We ran r2SCAN on a neutral vacant praseodymium site in PrSnH (Cmcm) (μ_Pr at the Pr-rich limit) and found that its formation energy E_f is 2.93 eV.
We ran r2SCAN on a neutral vacant bismuth site in LiBiBr4 (C2/m) (μ_Bi at the Bi-rich limit) and found that its formation energy E_f is 4.07 eV.
We ran r2SCAN on a neutral Pt vacancy in CePtSi (I41md) (Pt-rich) and found that its formation energy E_f is 3.03 eV.
When a neutral Se vacancy in TbBiSe3 (R3m) (Se-rich) is calculated with r2SCAN+D4, the formation energy E_f is 2.18 eV.
We ran r2SCAN+rVV10 on a neutral Bi vacancy in KBiS2 (R-3m) (Bi-rich) and found that its formation energy E_f is 4.01 eV.
When a neutral vacant nickel site in MgNiGe2O6 (R3) (μ_Ni at the Ni-rich limit) is calculated with r2SCAN+U, the formation energy E_f is 5.49 eV.
We ran r2SCAN on a neutral vacant calcium site in CaMg11Pd (C2/m) (μ_Ca at the Ca-rich limit) and found that its formation energy E_f is 2.32 eV.
When a neutral vacant oxygen site in LuWO4 (P2/c) (μ_O at the O-rich limit) is calculated with r2SCANh, the formation energy E_f is 5.17 eV.
When a neutral vacant bismuth site in CaRhBi2 (Cmcm) (μ_Bi at the Bi-rich limit) is calculated with r2SCAN+rVV10, the formation energy E_f is 1.10 eV.
When a neutral vacant selenium site in Cu2CdSiTe2Se2 (C2) (μ_Se at the Se-rich limit) is calculated with r2SCAN+rVV10, the formation energy E_f is 2.63 eV.
When a neutral vacant tungsten site in Sr2NiWO6 (strontium nickel tungstate) (I4/m) (μ_W at the W-rich limit) is calculated with r2SCAN+U, the formation energy E_f is 13.99 eV.
We ran r2SCAN+rVV10 on a neutral vacant tantalum site in K2TaNiSe4 (C2/c) (μ_Ta at the Ta-rich limit) and found that its formation energy E_f is 3.91 eV.
We ran r2SCAN on a neutral vacant silicon site in GeSi3 (P-4m2) (μ_Si at the Si-rich limit) and found that its formation energy E_f is 3.66 eV.
When a neutral vacant manganese site in Mn2Pt5Ga (Cmmm) (μ_Mn at the Mn-rich limit) is calculated with r2SCAN, the formation energy E_f is 2.38 eV.
We ran r2SCAN on a neutral vacant oxygen site in VSbO4 (vanadium antimonate) (Pnna) (μ_O at the O-rich limit) and found that its formation energy E_f is 2.53 eV.
We ran r2SCAN on a neutral vacant yttrium site in YRhSi (Pnma) (μ_Y at the Y-rich limit) and found that its formation energy E_f is 3.70 eV.
We ran r2SCAN on a neutral vacant platinum site in IrPt2 (P-3m1) (μ_Pt at the Pt-rich limit) and found that its formation energy E_f is 0.66 eV.
We ran r2SCAN+rVV10 on a neutral vacant tellurium site in Ag2InGaTe2Se2 (C2) (μ_Te at the Te-rich limit) and found that its formation energy E_f is 2.03 eV.
We ran r2SCAN on a neutral Se vacancy in Ag2MgSiSe4 (I-42m) (Se-rich) and found that its formation energy E_f is 2.33 eV.
When a neutral vacant cobalt site in Mn5Co2 (R-3m) (μ_Co at the Co-rich limit) is calculated with r2SCAN, the formation energy E_f is 1.83 eV.
When a neutral vacant selenium site in CdIn2Se4 (cadmium indium selenide) (I-42m) (μ_Se at the Se-rich limit) is calculated with r2SCAN, the formation energy E_f is 2.34 eV.
We ran r2SCAN on a neutral vacant oxygen site in KMgBO3 (P213) (μ_O at the O-rich limit) and found that its formation energy E_f is 6.37 eV.
When a neutral vacant selenium site in TiTeSe (P21/m) (μ_Se at the Se-rich limit) is calculated with r2SCAN+rVV10, the formation energy E_f is 2.57 eV.
We ran r2SCAN on a neutral vacant manganese site in MnIr2 (Cm) (μ_Mn at the Mn-rich limit) and found that its formation energy E_f is 2.13 eV.
When a neutral vacant magnesium site in MgAuCd2 (I4/mmm) (μ_Mg at the Mg-rich limit) is calculated with r2SCAN, the formation energy E_f is 0.18 eV.
When a neutral O vacancy in NaGaO2 (Pna21) (O-rich) is calculated with HSE06, the formation energy E_f is 4.40 eV.
We ran r2SCAN on a neutral vacant silver site in Mg3Ag6Ga (P21/m) (μ_Ag at the Ag-rich limit) and found that its formation energy E_f is 0.43 eV.
We ran r2SCAN on a neutral N vacancy in Ti4N5 (C2/m) (N-rich) and found that its formation energy E_f is 2.40 eV.
We ran r2SCAN on a neutral vacant niobium site in layered perovskite strontium pyroniobate (Cmc21) (μ_Nb at the Nb-rich limit) and found that its formation energy E_f is 13.53 eV.
We ran r2SCAN on a neutral vacant copper site in KCu2TaSe4 (Ama2) (μ_Cu at the Cu-rich limit) and found that its formation energy E_f is 1.09 eV.
We ran r2SCAN+rVV10 on a neutral S vacancy in Bi3SbS6 (P21/m) (S-rich) and found that its formation energy E_f is 1.77 eV.
We ran r2SCAN+rVV10 on a neutral vacant chlorine site in K5AuCl4 (C2/m) (μ_Cl at the Cl-rich limit) and found that its formation energy E_f is 4.87 eV.